{"formula": "D03 Mg3Pr", "xc": "MACE-MPA-0 (machine-learned potential)", "remark": "not the ground state", "shear modulus (Hill average) [GPa]": 26.24, "Young's modulus (Hill average) [GPa]": 64.17, "elastic constant C11 [GPa]": 61.22, "elastic constant C12 [GPa]": 27.21, "elastic constant C44 [GPa]": 35.10, "Poisson's ratio (Hill average)": 0.223}
{"formula": "CaSn3Se3S", "sg": "Pm-3m", "xc": "GGA-PBEsol", "shear modulus (Hill average) [GPa]": 29.61, "Young's modulus (Hill average) [GPa]": 75.61, "elastic constant C11 [GPa]": 139.6, "elastic constant C12 [GPa]": 14.83, "elastic constant C44 [GPa]": 17.05, "highest zone-centre vibration of the computed cell [cm⁻¹]": 188.1}
{"formula": "rhombohedral ordered Mg0.6Zn0.4O", "sg": "R-3m", "xc": "SevenNet-l3i5 (machine-learned potential)", "shear modulus (Hill average) [GPa]": 77.99, "Young's modulus (Hill average) [GPa]": 200.1, "elastic constant C11 [GPa]": 273.0, "elastic constant C12 [GPa]": 97.85, "elastic constant C13 [GPa]": 88.68, "elastic constant C33 [GPa]": 285.8}
{"formula": "monoclinic ordered Sn0.5Si0.5O2", "sg": "P2", "xc": "rigid-ion Morse (force field)", "shear modulus (Hill average) [GPa]": 12.05, "Young's modulus (Hill average) [GPa]": 24.13, "Poisson's ratio (Hill average)": 0.001, "longitudinal speed of sound in a polycrystal [km/s]": 2.630, "transverse speed of sound in a polycrystal [km/s]": 1.859, "elastic Debye temperature [K]": 234.7}
{"formula": "InGaAl2As2Sb2", "sg": "Pm", "xc": "r²SCAN", "shear modulus (Hill average) [GPa]": 32.02, "Young's modulus (Hill average) [GPa]": 80.98, "highest zone-centre vibration of the computed cell [cm⁻¹]": 345.8, "energy of mixing from InAlAsSb and GaAlAsSb in the Pm structure [meV/atom]": 35.17, "Poisson's ratio (Hill average)": 0.264, "Vickers hardness (empirical estimate) [GPa]": 4.836}
{"formula": "monoclinic Pd3PtGeSi3", "sg": "Pm", "xc": "PET-MAD-S 1.6 (machine-learned potential)", "shear modulus (Hill average) [GPa]": 65.32, "Young's modulus (Hill average) [GPa]": 170.7, "highest zone-centre vibration of the computed cell [cm⁻¹]": 369.9, "energy of mixing from Pt4GeSi3 and Pd4GeSi3 in the Pm structure [meV/atom]": -11.70, "Poisson's ratio (Hill average)": 0.306, "longitudinal speed of sound in a polycrystal [km/s]": 5.053}
{"formula": "monoclinic Cs2ZnCl4 (caesium tetrachlorozincate)", "sg": "P21/m", "xc": "PET-OMat-S (machine-learned potential)", "shear modulus (Hill average) [GPa]": 3.34, "Young's modulus (Hill average) [GPa]": 8.54, "highest zone-centre vibration of the computed cell [cm⁻¹]": 276.0, "Poisson's ratio (Hill average)": 0.280, "longitudinal speed of sound in a polycrystal [km/s]": 1.910, "transverse speed of sound in a polycrystal [km/s]": 1.056}
{"formula": "ScTaO4", "sg": "Pc", "xc": "DFT-LDA", "shear modulus (Hill average) [GPa]": 105.6, "Young's modulus (Hill average) [GPa]": 268.3}
{"formula": "orthorhombic ordered In0.5Al0.5N", "sg": "Pmn21", "xc": "GGA-PBE", "shear modulus (Hill average) [GPa]": 80.30, "Young's modulus (Hill average) [GPa]": 204.8, "Poisson's ratio (Hill average)": 0.276, "Vickers hardness (empirical estimate) [GPa]": 12.12, "longitudinal speed of sound in a polycrystal [km/s]": 6.933, "transverse speed of sound in a polycrystal [km/s]": 3.860}
{"formula": "rhombohedral ordered MnSe0.5Te0.5", "sg": "R3m", "xc": "PET-OMat-S (machine-learned potential)", "remark": "not the ground state", "shear modulus (Hill average) [GPa]": 11.22, "Young's modulus (Hill average) [GPa]": 30.44, "elastic constant C11 [GPa]": 52.89, "elastic constant C12 [GPa]": 26.57, "elastic constant C13 [GPa]": 25.04, "elastic constant C33 [GPa]": 58.53}
{"formula": "Ni2GeSi", "sg": "Pmc21", "xc": "SevenNet-l3i5 (machine-learned potential)", "shear modulus (Hill average) [GPa]": 49.49, "Young's modulus (Hill average) [GPa]": 134.9}
{"formula": "orthorhombic intermetallic SrAgAu4", "sg": "Cmmm", "xc": "PET-OMAD-S (machine-learned potential)", "shear modulus (Hill average) [GPa]": 32.56, "Young's modulus (Hill average) [GPa]": 88.14, "highest zone-centre vibration of the computed cell [cm⁻¹]": 190.8, "energy of mixing from SrAg5 and SrAu5 in the P6/mmm structure [meV/atom]": -22.56, "Poisson's ratio (Hill average)": 0.353, "longitudinal speed of sound in a polycrystal [km/s]": 3.301}
{"formula": "trigonal TiHfNbC3 (titanium hafnium niobium carbide)", "sg": "P3m1", "xc": "PET-OMAD-S (machine-learned potential)", "shear modulus (Hill average) [GPa]": 168.5, "Young's modulus (Hill average) [GPa]": 413.9, "elastic constant C11 [GPa]": 468.4, "elastic constant C12 [GPa]": 135.9, "elastic constant C13 [GPa]": 157.9, "elastic constant C33 [GPa]": 443.7}
{"formula": "tetragonal ordered HfSn0.25Ge0.25Si0.5O4", "sg": "P-4m2", "xc": "MACE-MPA-0 (machine-learned potential)", "shear modulus (Hill average) [GPa]": 73.38, "Young's modulus (Hill average) [GPa]": 196.4, "highest zone-centre vibration of the computed cell [cm⁻¹]": 983.0, "energy of mixing from Hf2SnSiO8 and Hf2GeSiO8 in the I-4m2 structure [meV/atom]": 1.282, "Poisson's ratio (Hill average)": 0.338, "longitudinal speed of sound in a polycrystal [km/s]": 6.502}
{"formula": "monoclinic ordered Hf0.5Ti0.5GeSi", "sg": "C2", "xc": "PET-OMat-S (machine-learned potential)", "shear modulus (Hill average) [GPa]": 83.42, "Young's modulus (Hill average) [GPa]": 203.8}
{"formula": "NaLiNb2O6", "sg": "R3", "xc": "GGA-PBE", "shear modulus (Hill average) [GPa]": 35.11, "Young's modulus (Hill average) [GPa]": 91.53, "energy of mixing from LiNbO3 and NaNbO3 in the R-3 structure [meV/atom]": 9.087, "Poisson's ratio (Hill average)": 0.303, "longitudinal speed of sound in a polycrystal [km/s]": 5.448, "transverse speed of sound in a polycrystal [km/s]": 2.895}
{"formula": "monoclinic ordered NaCl0.6Br0.4", "sg": "C2/m", "xc": "MACE-MPA-0+D3(BJ) (machine-learned potential)", "shear modulus (Hill average) [GPa]": 15.12, "Young's modulus (Hill average) [GPa]": 37.27}
{"formula": "monoclinic Sn3Ge3SeS2Te3", "sg": "Cm", "xc": "GGA-PBEsol", "shear modulus (Hill average) [GPa]": 28.45, "Young's modulus (Hill average) [GPa]": 70.04, "highest zone-centre vibration of the computed cell [cm⁻¹]": 190.5, "energy of mixing from SnGeSeTe and SnGeSTe in the R3m structure [meV/atom]": 1.639, "Poisson's ratio (Hill average)": 0.231, "longitudinal speed of sound in a polycrystal [km/s]": 3.695}
{"formula": "trigonal HfTi2N3 (hafnium titanium nitride)", "sg": "P-3m1", "xc": "SevenNet-l3i5 (machine-learned potential)", "shear modulus (Hill average) [GPa]": 128.1, "Young's modulus (Hill average) [GPa]": 330.8, "elastic constant C11 [GPa]": 417.3, "elastic constant C12 [GPa]": 176.6, "elastic constant C13 [GPa]": 191.9, "elastic constant C33 [GPa]": 419.9}
{"formula": "Cu2NiSn", "sg": "Ama2", "xc": "MACE-MPA-0 (machine-learned potential)", "shear modulus (Hill average) [GPa]": 44.35, "Young's modulus (Hill average) [GPa]": 118.8}
{"formula": "PdNiGeSi", "sg": "Pmn21", "xc": "PET-OMat-S (machine-learned potential)", "shear modulus (Hill average) [GPa]": 50.24, "Young's modulus (Hill average) [GPa]": 134.2}
{"formula": "orthorhombic Bi4O4TeSe", "sg": "Cmmm", "xc": "GGA-PBEsol", "shear modulus (Hill average) [GPa]": 37.29, "Young's modulus (Hill average) [GPa]": 97.34, "highest zone-centre vibration of the computed cell [cm⁻¹]": 452.2, "energy of mixing from Bi2O2Se and Bi2O2Te in the I4/mmm structure [meV/atom]": 8.259, "Poisson's ratio (Hill average)": 0.305, "longitudinal speed of sound in a polycrystal [km/s]": 3.719}
{"formula": "orthorhombic AgInTeSe", "sg": "Pmm2", "xc": "GGA-PBEsol", "shear modulus (Hill average) [GPa]": 13.83, "Young's modulus (Hill average) [GPa]": 37.91, "energy of mixing from AgInTe2 and AgInSe2 in the P-4m2 structure [meV/atom]": 12.02, "Poisson's ratio (Hill average)": 0.371, "longitudinal speed of sound in a polycrystal [km/s]": 3.369, "transverse speed of sound in a polycrystal [km/s]": 1.527}
{"formula": "tetragonal PtRhCo4Ni2Al8", "sg": "I4/mmm", "xc": "MACE-MPA-0 (machine-learned potential)", "shear modulus (Hill average) [GPa]": 87.04, "Young's modulus (Hill average) [GPa]": 226.2, "highest zone-centre vibration of the computed cell [cm⁻¹]": 365.6, "energy of mixing from RhCo2NiAl4 and PtCo2NiAl4 in the P4/mmm structure [meV/atom]": -4.638, "Poisson's ratio (Hill average)": 0.299, "longitudinal speed of sound in a polycrystal [km/s]": 6.444}